Relaxed structures from a DFT study of these cases:
- Ge on Ga's site with added H near the interface of Al2O3 on GaN(0001)
- Ge on Ga's site near the interface of Al2O3 on GaN(0001)

They can include metastable forms and reference structures, such as a clean host or a free molecule. Learned potentials proposed many of the starting structures, and made any amorphous part.

A periodic cell (Al52Ga74GeH5N75O79, charge +1, net moment 1 μB), relaxed in r2SCAN:
286
Lattice="11.4785 0 0 -0.4415 11.47 0 -0.3313 -0.3754 23.6772" pbc="T T T"
N 7.867 5.501 0.038
N 0.8 10.089 0.043
N 8.746 2.461 0.112
N 2.528 4.012 0.069
N 10.956 4.787 0.13
N 6.973 8.553 0.147
N 6.552 0.177 0.217
N 0.338 1.688 0.19
N 4.754 6.265 0.166
N 3.911 9.366 0.186
N 1.684 7.065 0.251
N 10.051 7.834 0.298
N 9.163 10.892 0.289
Ga 5.173 1.489 0.65
Ga 2.159 2.203 0.684
Ga 7.36 3.742 0.667
Ga 4.315 4.469 0.74
Ga 2.552 10.63 0.736
Ga 8.309 0.736 0.849
Ga 10.48 3.01 0.77
Ga 1.229 5.246 0.798
Ga 9.58 6.006 0.804
Ga 6.561 6.752 0.766
Ga 3.484 7.57 0.804
Ga 0.348 8.361 0.836
Ga 5.683 9.833 0.805
Ga 10.974 11.339 0.799
Ga 8.691 9.086 0.884
N 5.21 1.454 2.64
N 2.111 2.216 2.658
N 10.513 2.974 2.727
N 7.41 3.736 2.671
N 4.312 4.493 2.707
N 1.233 5.272 2.747
N 6.538 6.79 2.729
N 3.441 7.557 2.743
N 5.674 9.861 2.741
N 2.557 10.63 2.709
N 8.303 0.696 2.78
N 9.622 6.021 2.759
N 0.364 8.34 2.779
N 8.737 9.094 2.811
N 10.967 11.376 2.751
Ga 3.452 0.967 3.291
Ga 5.654 3.226 3.317
Ga 4.77 6.274 3.347
Ga 3.9 9.348 3.322
Ga 6.519 0.191 3.351
Ga 0.363 1.7 3.357
Ga 8.736 2.491 3.367
Ga 2.554 3.984 3.352
Ga 10.95 4.752 3.385
Ga 7.848 5.504 3.355
Ga 1.68 7.05 3.392
Ga 10.068 7.807 3.391
Ga 6.969 8.569 3.394
Ga 0.813 10.119 3.399
Ga 9.189 10.886 3.397
N 3.457 0.993 5.24
N 6.531 0.187 5.306
N 0.355 1.681 5.333
N 8.751 2.473 5.329
N 5.661 3.246 5.28
N 2.541 3.993 5.319
N 10.949 4.746 5.347
N 7.858 5.524 5.311
N 4.764 6.293 5.307
N 6.988 8.582 5.34
N 3.92 9.334 5.265
N 1.665 7.054 5.356
N 10.079 7.812 5.354
N 0.834 10.119 5.378
N 9.201 10.876 5.359
Ga 2.652 10.665 5.818
Ga 5.214 1.474 5.925
Ga 7.419 3.746 5.947
Ga 4.321 4.504 5.916
Ga 6.535 6.795 5.944
Ga 3.443 7.574 5.933
Ga 5.667 9.869 5.94
Ga 8.297 0.686 5.953
Ga 2.116 2.205 5.956
Ga 10.517 2.96 5.981
Ga 1.227 5.265 5.986
Ga 9.616 6.02 5.962
Ga 0.353 8.334 5.982
Ga 8.752 9.086 5.978
Ga -0.516 11.374 5.988
N 2.989 10.784 7.711
N 8.283 0.683 7.911
N 5.239 1.52 7.873
N 2.091 2.189 7.93
N 10.529 2.93 7.95
N 7.43 3.749 7.9
N 4.304 4.519 7.866
N 9.592 5.989 7.917
N 6.53 6.807 7.896
N 3.41 7.595 7.893
N 8.762 9.074 7.939
N 5.709 9.878 7.891
N 1.206 5.275 7.965
N 0.269 8.295 7.988
H 2.034 10.512 8.04
N 10.895 11.329 7.997
Ga 6.507 0.218 8.545
Ga 8.736 2.456 8.549
Ga 5.656 3.276 8.507
Ga 2.561 3.986 8.537
Ga 4.754 6.303 8.486
Ga 6.984 8.596 8.528
Ga 3.972 9.343 8.521
Ga 3.513 1.036 8.568
Ga 10.899 4.733 8.589
Ga 7.826 5.52 8.567
Ga 1.678 7.055 8.6
Ga 9.982 7.726 8.621
Ga 9.093 10.87 8.612
Ga 0.35 1.659 8.654
Ge 0.506 9.986 8.771
N 5.606 3.253 10.435
N 4.75 6.324 10.41
N 6.449 0.253 10.494
N 3.37 0.915 10.51
N 8.718 2.446 10.487
N 2.579 3.968 10.497
N 7.781 5.527 10.53
N 6.95 8.664 10.459
N 3.81 9.378 10.45
N 0.316 1.616 10.64
N 10.853 4.736 10.563
N 1.665 7.028 10.576
N 10.015 7.729 10.565
N 0.669 9.978 10.647
N 9.161 10.879 10.555
Ga 1.205 5.201 11.016
Ga 7.367 3.712 11.059
Ga 4.355 4.558 11.074
Ga 6.478 6.866 11.089
Ga 3.464 7.592 11.092
Ga 8.725 9.098 11.131
Ga 5.595 9.931 11.072
Ga 8.226 0.676 11.198
Ga 5.117 1.52 11.174
Ga 2.1 2.205 11.194
Ga 10.45 2.925 11.16
Ga 2.499 10.607 11.181
Ga 9.495 5.992 11.304
Ga 0.272 8.162 11.321
Ga 11.315 -0.173 11.381
H 8.25 0.609 12.729
O 1.091 5.018 12.844
O 6.559 7.398 12.846
O 4.737 1.937 12.95
O 7.298 3.349 12.874
O 4.768 4.782 12.913
O 3.867 7.526 12.885
O 9.055 8.953 12.947
O 5.279 10.029 12.876
O 1.822 2.433 13.022
O 10.385 2.993 13.091
O -0.295 10.708 13.132
O 2.502 10.812 13.051
O 9.014 6.123 13.153
O 0.199 7.822 13.193
Al 8.114 7.663 13.691
Al 5.593 3.301 13.754
Al 0.511 3.572 13.801
Al 5.269 8.423 13.818
Al 8.71 2.902 13.904
Al 4.036 6.082 13.908
Al 0.84 6.356 13.967
Al 4.101 10.947 13.96
Al 10.538 9.18 14.124
Al 1.113 11.104 14.322
Al 2.872 2.365 14.476
O 8.663 1.323 14.754
O -0.283 5.213 14.848
O 2.441 6.182 14.752
Al 9.341 5.736 14.936
O 6.945 8.64 14.862
O 5.554 0.482 15.011
O 4.128 3.57 14.988
O 4.221 9.453 14.975
O 5.064 6.88 15.068
O 9.632 7.63 15.114
O 3.093 0.686 15.15
O 0.439 0.754 15.221
O 6.662 2.975 15.22
O 8.962 4.025 15.188
O 0.692 9.578 15.23
O 9.431 10.251 15.246
O 1.395 3.107 15.333
Al 10.156 0.507 15.393
Al 7.038 1.175 15.6
O 7.518 5.957 15.655
Al 7.943 9.651 15.959
Al 6.486 7.331 16.135
Al 7.446 4.231 16.288
Al 4.526 0.845 16.507
Al 2.449 6.511 16.493
Al 0.644 2.003 16.645
O 7.25 11.106 16.578
Al 4.323 3.955 16.718
Al -0.137 5.122 16.656
Al 4.075 9.183 16.669
O 10.33 1.512 16.827
O 0.744 6.606 16.821
O 2.617 8.222 16.848
Al 0.958 9.014 16.886
O 9.734 5.838 16.962
Al 9.593 7.621 17.046
O 7.947 8.278 17.092
O 6.156 1.461 17.215
O 3.801 2.355 17.269
O 5.903 4.525 17.355
O 3.201 5.206 17.403
O 5.325 8.073 17.356
O 10.74 8.911 17.442
O 0.081 3.611 17.503
O 3.989 10.77 17.473
O 8.495 3.836 17.772
Al 9.52 2.461 18.038
Al 7.134 0.376 18.095
O 1.517 1.403 18.128
O 1.54 9.834 18.461
Al 9.052 5.369 18.705
O 8.488 1.188 18.77
Al 3.286 2.313 18.964
O 9.679 7.22 19.008
Al 5.068 7.685 19.069
Al 10.273 9.327 19.121
Al 1.538 -0.031 19.195
Al 5.882 4.639 19.188
O 5.906 10.801 19.268
O -0.629 11.039 19.305
Al 0.314 3.484 19.378
O 2.142 3.678 19.372
O 10.704 4.971 19.44
Al 2.92 5.327 19.375
O 4.639 6.015 19.405
O 1.655 6.644 19.436
O 3.742 8.819 19.436
O 8.683 10.133 19.366
Al 4.095 10.656 19.376
O 10.557 2.219 19.484
O 3.391 0.598 19.604
Al 9.867 0.516 19.688
O 4.806 3.266 19.66
O 7.523 5.21 19.702
Al 1.936 8.448 19.651
Al -0.211 6.674 19.828
O 6.498 8.098 19.939
Al 7.116 9.691 19.872
O 0.103 8.506 20.084
O 1.58 -0.289 21.137
O 6.734 2.085 21.341
O 0.529 3.628 21.309
O 3.038 5.152 21.3
O 3.977 10.624 21.333
O 9.332 0.638 21.419
Al 5.24 2.94 21.543
O 5.801 4.773 21.527
O 2.035 8.64 21.474
O 3.405 2.288 21.551
O 8.961 3.861 21.579
Al 7.599 5.133 21.644
O 10.781 6.318 21.565
O 7.246 9.76 21.641
Al 3.162 0.459 21.673
O 8.024 6.92 21.725
O 4.832 7.642 21.743
Al 2.233 3.649 21.85
O 10.028 9.265 21.751
Al 0.475 9.59 21.77
Al 8.348 2.137 21.9
Al 10.605 4.519 21.924
Al 6.635 8.069 21.886
Al 4.477 5.898 21.982
Al 3.663 9.001 22.005
Al 9.628 7.528 22.148
Al 8.768 10.482 22.145
H -0.025 1.288 22.846
H 6.264 -0.225 22.873
H 1.343 6.717 22.908
N 5.267 2.872 23.642
N 3.096 0.516 23.65

A periodic cell (Al52Ga74GeH5N75O79, charge +2), relaxed in r2SCAN:
286
Lattice="11.4785 0 0 -0.4415 11.47 0 -0.3313 -0.3754 23.6772" pbc="T T T"
N 7.854 5.498 0.043
N 8.729 2.463 0.098
N 2.522 4.008 0.071
N 10.948 4.791 0.113
N 0.789 10.09 0.062
N 6.525 0.169 0.221
N 0.33 1.682 0.217
N 4.743 6.263 0.172
N 1.685 7.055 0.246
N 6.952 8.548 0.15
N 3.904 9.359 0.185
N 10.039 7.826 0.287
N 9.152 10.89 0.309
Ga 5.154 1.487 0.662
Ga 2.169 2.2 0.671
Ga 10.457 3.023 0.736
Ga 7.344 3.742 0.663
Ga 4.308 4.468 0.743
Ga 2.557 10.629 0.718
Ga 8.276 0.745 0.817
Ga 1.219 5.237 0.788
Ga 9.568 6 0.793
Ga 6.547 6.745 0.766
Ga 3.479 7.57 0.812
Ga 0.337 8.337 0.805
Ga 5.664 9.825 0.817
Ga 10.961 11.332 0.809
Ga 8.671 9.063 0.86
N 5.174 1.445 2.666
N 2.131 2.213 2.652
N 10.48 2.995 2.696
N 7.389 3.731 2.675
N 4.305 4.492 2.715
N 1.223 5.257 2.743
N 6.522 6.781 2.733
N 2.563 10.626 2.695
N 8.252 0.712 2.75
N 9.605 6.017 2.754
N 3.431 7.563 2.761
N 0.349 8.301 2.751
N 8.706 9.061 2.788
N 5.648 9.854 2.764
N 10.943 11.376 2.828
Ga 3.431 0.94 3.335
Ga 0.368 1.787 3.264
Ga 5.636 3.218 3.327
Ga 0.853 10.051 3.309
Ga 9.073 10.859 3.295
Ga 6.484 0.19 3.36
Ga 8.715 2.493 3.357
Ga 2.555 3.986 3.355
Ga 10.934 4.762 3.381
Ga 7.833 5.497 3.355
Ga 4.759 6.269 3.353
Ga 1.675 7.028 3.39
Ga 10.052 7.795 3.38
Ga 6.939 8.552 3.399
Ga 3.878 9.35 3.367
Ga 11.355 -0.076 5.259
N 6.512 0.18 5.318
N 3.412 0.929 5.313
N 0.354 1.737 5.264
N 8.742 2.465 5.322
N 5.641 3.219 5.296
N 2.536 3.98 5.323
N 10.94 4.744 5.344
N 7.849 5.513 5.315
N 4.754 6.288 5.314
N 10.065 7.81 5.346
N 6.961 8.583 5.348
N 3.855 9.358 5.335
N 0.794 10.088 5.304
N 9.124 10.863 5.285
N 1.655 7.046 5.354
Ga 5.184 1.447 5.947
Ga 4.316 4.497 5.926
Ga 8.275 0.691 5.957
Ga 2.108 2.204 5.976
Ga 10.496 2.966 5.983
Ga 7.404 3.735 5.951
Ga 1.221 5.255 5.988
Ga 9.607 6.017 5.966
Ga 6.527 6.787 5.95
Ga 3.433 7.559 5.953
Ga 0.337 8.319 5.974
Ga 8.736 9.076 5.97
Ga 5.633 9.867 5.955
Ga 2.54 10.629 5.961
H -0.287 11.347 7.223
N 8.314 0.657 7.912
N 5.168 1.432 7.897
N 2.093 2.192 7.942
N 10.533 2.928 7.949
N 7.426 3.727 7.903
N 4.318 4.503 7.871
N 9.622 6.025 7.92
N 6.548 6.806 7.895
N 3.43 7.565 7.905
N 8.773 9.09 7.922
N 5.628 9.879 7.904
N 1.215 5.261 7.964
N 0.37 8.368 7.976
N 2.476 10.599 7.958
N -0.44 11.32 8.224
Ga 5.641 3.227 8.509
Ga 4.78 6.287 8.497
Ga 6.973 8.603 8.523
Ga 6.515 0.196 8.563
Ga 3.427 0.947 8.611
Ga 8.743 2.445 8.56
Ga 2.583 3.982 8.554
Ga 10.906 4.745 8.597
Ga 7.847 5.52 8.567
Ga 1.704 7.028 8.599
Ga 10.048 7.781 8.614
Ga 3.89 9.334 8.557
Ga 9.139 10.85 8.633
Ga 0.38 1.742 8.729
Ge 0.857 10.018 8.711
N 5.639 3.249 10.429
N 4.789 6.316 10.415
N 6.998 8.663 10.449
N 6.498 0.243 10.501
N 8.75 2.443 10.492
N 2.609 3.969 10.511
N 7.822 5.53 10.524
N 3.861 9.369 10.485
N 3.403 0.921 10.55
N 10.88 4.739 10.563
N 1.704 7.023 10.568
N 10.076 7.753 10.553
N 0.824 10.003 10.575
N 9.221 10.879 10.555
N 0.358 1.645 10.681
Ga 1.231 5.203 11.025
Ga 7.398 3.716 11.062
Ga 4.39 4.552 11.082
Ga 6.518 6.863 11.087
Ga 3.503 7.577 11.106
Ga 8.77 9.101 11.129
Ga 5.648 9.919 11.079
Ga 8.276 0.671 11.209
Ga 5.167 1.518 11.177
Ga 10.469 2.937 11.189
Ga 2.585 10.614 11.245
Ga 2.148 2.219 11.254
Ga 9.535 6.011 11.301
Ga 0.338 8.193 11.298
Ga -0.52 11.285 11.34
H 8.303 0.591 12.737
O 1.104 5.028 12.848
O 6.594 7.396 12.84
O 4.809 1.92 12.941
O 7.322 3.363 12.876
O 4.784 4.774 12.917
O 3.891 7.51 12.897
O 9.086 8.955 12.94
O 5.331 10.009 12.882
O 1.845 2.459 13.072
O 10.393 3.008 13.103
O 9.043 6.128 13.144
O -0.221 10.687 13.085
O 2.56 10.827 13.098
O 0.239 7.843 13.174
Al 8.145 7.668 13.691
Al 5.607 3.298 13.755
Al 0.507 3.599 13.823
Al 5.303 8.395 13.825
Al 8.717 2.908 13.914
Al 4.047 6.066 13.926
Al 0.855 6.372 13.965
Al 4.17 10.917 13.959
Al 10.572 9.191 14.109
Al 1.141 11.133 14.335
Al 2.838 2.398 14.563
O 8.659 1.328 14.758
O -0.275 5.221 14.84
O 2.449 6.187 14.764
Al 9.353 5.736 14.934
O 6.97 8.632 14.861
O 5.546 0.484 15.026
O 4.129 3.588 14.996
O 4.259 9.435 14.98
O 5.093 6.867 15.068
O 9.66 7.628 15.108
O 3.057 0.725 15.212
O 0.421 0.778 15.189
O 6.67 2.981 15.225
O 8.983 4.023 15.202
O 0.706 9.609 15.235
O 9.444 10.252 15.225
Al 10.146 0.508 15.393
O 1.364 3.143 15.38
Al 7.036 1.179 15.609
O 7.54 5.956 15.651
Al 7.96 9.652 15.957
Al 6.507 7.327 16.141
Al 7.462 4.233 16.296
Al 4.514 0.845 16.516
Al 2.442 6.506 16.509
O 7.262 11.107 16.578
Al 0.623 1.989 16.658
Al 4.34 3.966 16.728
Al -0.139 5.09 16.651
Al 4.082 9.173 16.672
O 2.608 8.226 16.848
O 10.326 1.47 16.852
O 0.749 6.554 16.856
Al 0.975 9.065 16.894
O 9.741 5.832 16.968
Al 9.618 7.615 17.038
O 7.97 8.278 17.09
O 6.153 1.457 17.221
O 3.806 2.369 17.273
O 5.917 4.537 17.36
O 3.216 5.212 17.417
O 5.333 8.065 17.36
O 10.76 8.911 17.439
O 0.019 3.583 17.525
O 3.985 10.763 17.475
O 8.498 3.832 17.783
Al 9.54 2.465 18.047
Al 7.14 0.379 18.099
O 1.518 1.405 18.132
O 1.551 9.849 18.475
Al 9.054 5.368 18.708
O 8.488 1.194 18.782
Al 3.277 2.318 18.96
O 9.691 7.224 19.01
Al 5.069 7.684 19.073
Al 10.271 9.322 19.116
Al 1.533 -0.024 19.207
Al 5.883 4.643 19.189
O 5.906 10.803 19.27
O -0.63 11.034 19.308
Al 0.306 3.477 19.396
O 2.131 3.682 19.371
Al 2.921 5.327 19.377
O 4.641 6.016 19.422
O 1.659 6.649 19.45
O 3.742 8.817 19.445
O 8.683 10.13 19.377
Al 4.093 10.657 19.373
O 10.558 2.207 19.509
O 10.694 4.964 19.476
O 3.39 0.604 19.612
Al 9.864 0.509 19.693
O 4.798 3.276 19.661
O 7.521 5.216 19.707
Al 1.936 8.451 19.657
Al -0.203 6.676 19.827
O 6.495 8.103 19.948
Al 7.112 9.696 19.88
O 0.102 8.514 20.09
O 1.574 -0.281 21.146
O 6.718 2.078 21.341
O 0.527 3.619 21.32
O 3.032 5.151 21.306
O 3.978 10.624 21.336
O 9.327 0.635 21.429
Al 5.229 2.94 21.534
O 5.795 4.767 21.539
O 2.027 8.648 21.484
O 3.404 2.29 21.558
O 8.949 3.861 21.579
Al 7.59 5.133 21.64
O 10.787 6.329 21.568
Al 3.164 0.461 21.662
O 8.015 6.919 21.731
O 4.826 7.639 21.749
O 7.242 9.759 21.654
Al 2.23 3.648 21.849
O 10.027 9.269 21.767
Al 0.467 9.594 21.765
Al 8.336 2.137 21.881
Al 10.598 4.526 21.896
Al 6.624 8.067 21.883
Al 4.471 5.896 21.981
Al 3.661 8.999 22
Al 9.622 7.528 22.135
Al 8.764 10.482 22.153
H 6.215 -0.239 22.876
H -0.028 1.26 22.872
H 1.359 6.7 22.902
N 3.091 0.512 23.645
N 5.254 2.865 23.655

A periodic cell (Al52Ga74GeH5N75O79), relaxed in r2SCAN:
286
Lattice="11.4785 0 0 -0.4415 11.47 0 -0.3313 -0.3754 23.6772" pbc="T T T"
N 7.856 5.507 0.036
N 0.787 10.096 0.033
N 8.728 2.469 0.093
N 2.519 4.017 0.075
N 10.948 4.8 0.115
N 6.952 8.559 0.146
N 6.523 0.177 0.219
N 0.328 1.699 0.181
N 4.741 6.272 0.168
N 3.896 9.37 0.193
N 1.677 7.073 0.254
N 10.044 7.841 0.285
N 9.145 10.896 0.28
Ga 5.148 1.491 0.671
Ga 2.155 2.204 0.687
Ga 10.46 3.025 0.748
Ga 7.346 3.748 0.67
Ga 2.536 10.634 0.747
Ga 8.282 0.746 0.826
Ga 4.305 4.476 0.75
Ga 1.217 5.253 0.799
Ga 9.57 6.016 0.801
Ga 6.548 6.756 0.772
Ga 3.475 7.579 0.823
Ga 0.337 8.369 0.837
Ga 5.661 9.834 0.826
Ga 10.959 11.347 0.789
Ga 8.676 9.084 0.871
N 8.257 0.715 2.748
N 5.165 1.452 2.66
N 2.113 2.217 2.651
N 10.479 3.002 2.692
N 7.382 3.743 2.669
N 4.299 4.5 2.711
N 1.22 5.278 2.741
N 6.521 6.795 2.73
N 2.525 10.629 2.714
N 10.937 11.393 2.733
N 9.604 6.035 2.75
N 3.429 7.571 2.759
N 0.348 8.348 2.775
N 8.709 9.088 2.788
N 5.636 9.863 2.761
Ga 3.415 0.943 3.345
Ga 0.343 1.741 3.304
Ga 5.629 3.222 3.331
Ga 9.135 10.894 3.341
Ga 6.487 0.197 3.361
Ga 8.713 2.498 3.359
Ga 2.541 3.988 3.356
Ga 10.931 4.769 3.381
Ga 7.834 5.51 3.359
Ga 4.756 6.28 3.36
Ga 1.666 7.057 3.402
Ga 10.054 7.82 3.394
Ga 6.945 8.575 3.402
Ga 3.857 9.364 3.379
Ga 0.779 10.131 3.413
N 0.336 1.775 5.236
N 6.482 0.189 5.307
N 3.396 0.928 5.311
N 8.726 2.483 5.316
N 5.631 3.223 5.293
N 2.535 3.992 5.316
N 10.934 4.784 5.331
N 7.849 5.527 5.311
N 4.758 6.29 5.313
N 10.069 7.834 5.349
N 6.957 8.591 5.344
N 3.848 9.358 5.332
N 9.102 10.889 5.265
N 1.66 7.06 5.352
N 0.736 10.152 5.379
Ga 11.286 0.016 5.824
Ga 7.394 3.748 5.949
Ga 4.309 4.5 5.927
Ga 8.247 0.699 5.954
Ga 5.157 1.448 5.954
Ga 2.081 2.206 5.957
Ga 10.489 3.002 5.972
Ga 1.219 5.268 5.988
Ga 9.608 6.051 5.971
Ga 6.529 6.8 5.95
Ga 3.435 7.563 5.962
Ga 0.35 8.344 6.016
Ga 8.739 9.113 5.957
Ga 5.626 9.874 5.959
Ga 2.522 10.622 6.003
N 10.933 0.368 7.658
N 8.161 0.721 7.906
N 5.112 1.444 7.903
N 2.066 2.166 7.926
N 10.461 3.087 7.931
N 7.391 3.76 7.898
N 4.311 4.494 7.872
N 9.609 6.082 7.923
N 6.558 6.815 7.895
N 3.464 7.536 7.912
N 8.796 9.124 7.912
N 5.67 9.867 7.907
N 1.233 5.222 7.96
N 0.439 8.241 7.989
N 2.604 10.537 7.968
H -0.285 11.141 8.024
Ga 8.714 2.475 8.524
Ga 5.625 3.217 8.505
Ga 2.578 3.94 8.541
Ga 4.8 6.27 8.495
Ga 7.015 8.61 8.512
Ga 6.444 0.207 8.57
Ga 3.381 0.89 8.604
Ga 0.277 1.803 8.601
Ga 10.899 4.818 8.594
Ga 7.857 5.535 8.557
Ga 1.743 6.978 8.604
Ga 10.1 7.827 8.604
Ga 3.941 9.302 8.565
Ga 9.062 10.945 8.551
Ge 0.873 9.991 8.754
N 5.646 3.228 10.433
N 4.816 6.29 10.418
N 7.038 8.645 10.447
N 6.495 0.233 10.523
N 8.751 2.438 10.469
N 2.622 3.928 10.507
N 7.84 5.515 10.522
N 3.92 9.331 10.504
N 9.252 10.876 10.493
N 3.409 0.88 10.56
N 0.353 1.613 10.595
N 10.895 4.733 10.571
N 1.745 6.963 10.587
N 10.115 7.739 10.559
N 0.931 9.888 10.708
Ga 7.405 3.703 11.047
Ga 1.252 5.162 11.025
Ga 10.481 2.909 11.14
Ga 4.395 4.531 11.073
Ga 6.543 6.85 11.074
Ga 3.528 7.548 11.108
Ga 8.819 9.1 11.089
Ga 5.689 9.896 11.077
Ga 8.304 0.658 11.171
Ga 5.152 1.506 11.186
Ga 2.129 2.171 11.204
Ga 9.554 6.005 11.286
Ga 0.389 8.144 11.323
Ga 2.632 10.563 11.276
Ga -0.453 11.221 11.257
H 8.352 0.588 12.704
O 6.617 7.37 12.837
O 7.326 3.352 12.874
O 4.793 4.772 12.913
O 1.127 4.992 12.859
O 3.908 7.484 12.91
O 9.106 8.961 12.923
O 5.381 9.965 12.893
O 4.775 1.956 12.954
O 1.833 2.411 13.044
O 10.399 2.983 13.079
O 9.053 6.119 13.142
O -0.216 10.705 13.082
O 2.613 10.83 13.143
O 0.241 7.813 13.213
Al 5.615 3.312 13.746
Al 8.174 7.669 13.668
Al 0.515 3.553 13.795
Al 5.33 8.345 13.818
Al 8.734 2.891 13.885
Al 4.045 6.039 13.937
Al 0.855 6.336 13.969
Al 4.222 10.845 13.957
Al 10.596 9.207 14.076
Al 1.152 11.154 14.314
Al 2.865 2.401 14.516
O 8.649 1.321 14.751
O -0.288 5.208 14.838
O 2.447 6.179 14.778
Al 9.347 5.721 14.923
O 6.987 8.603 14.859
O 5.529 0.47 15.014
O 4.122 3.618 14.997
O 4.293 9.389 14.992
O 5.109 6.829 15.072
O 9.65 7.615 15.109
O 0.413 0.79 15.162
O 6.648 2.973 15.231
O 8.977 4.001 15.188
O 0.722 9.639 15.237
O 9.452 10.241 15.219
O 3.027 0.767 15.258
Al 10.145 0.5 15.368
O 1.374 3.142 15.358
Al 7.021 1.17 15.594
O 7.543 5.93 15.668
Al 7.971 9.633 15.947
Al 6.518 7.307 16.14
Al 7.463 4.212 16.296
Al 4.489 0.844 16.505
Al 2.428 6.493 16.52
Al 0.637 1.97 16.629
Al -0.151 5.058 16.64
O 7.252 11.085 16.557
Al 4.346 3.969 16.73
Al 4.083 9.152 16.68
O 10.331 1.438 16.84
O 2.592 8.219 16.849
O 0.749 6.498 16.892
Al 0.984 9.108 16.892
O 9.739 5.818 16.968
Al 9.629 7.604 17.023
O 7.979 8.268 17.093
O 6.146 1.436 17.208
O 3.82 2.377 17.29
O 5.924 4.524 17.374
O 3.231 5.216 17.427
O 5.337 8.044 17.359
O 10.775 8.9 17.435
O -0.003 3.548 17.511
O 3.978 10.753 17.463
O 8.505 3.816 17.779
Al 9.564 2.455 18.025
Al 7.145 0.363 18.078
O 1.511 1.392 18.118
O 1.559 9.86 18.477
Al 9.06 5.358 18.699
O 8.493 1.185 18.754
Al 3.3 2.325 18.975
O 9.7 7.225 19.004
Al 5.071 7.676 19.074
Al 10.268 9.303 19.115
Al 1.529 -0.019 19.208
Al 5.891 4.641 19.202
O 5.905 10.795 19.254
O -0.633 11.021 19.307
Al 0.308 3.468 19.388
O 2.131 3.679 19.355
Al 2.927 5.322 19.379
O 4.646 6.013 19.429
O 3.746 8.815 19.421
O 8.678 10.122 19.351
Al 4.09 10.656 19.363
O 10.561 2.196 19.505
O 10.708 4.961 19.451
O 1.673 6.646 19.457
O 3.396 0.608 19.603
Al 9.859 0.5 19.678
O 4.802 3.279 19.675
O 7.533 5.214 19.705
Al 1.942 8.45 19.652
Al -0.195 6.67 19.816
O 6.499 8.094 19.942
Al 7.111 9.687 19.866
O 0.113 8.507 20.079
O 1.576 -0.276 21.135
O 6.722 2.09 21.333
O 0.529 3.624 21.312
O 3.038 5.141 21.303
O 3.974 10.623 21.326
O 9.315 0.633 21.408
O 5.802 4.779 21.533
O 2.036 8.654 21.472
O 3.396 2.29 21.55
Al 5.232 2.946 21.556
O 8.957 3.864 21.574
O 10.784 6.325 21.555
O 7.236 9.762 21.635
Al 3.161 0.461 21.675
Al 7.598 5.139 21.651
O 8.02 6.927 21.726
O 4.822 7.648 21.742
O 10.022 9.27 21.735
Al 0.471 9.597 21.763
Al 8.338 2.14 21.885
Al 2.228 3.648 21.865
Al 10.603 4.527 21.911
Al 6.626 8.073 21.889
Al 4.472 5.902 21.984
Al 3.658 9.008 22.017
Al 9.628 7.532 22.138
Al 8.758 10.483 22.14
H -0.024 1.3 22.836
H 6.216 -0.231 22.875
H 1.342 6.727 22.911
N 3.084 0.514 23.646
N 5.251 2.872 23.645
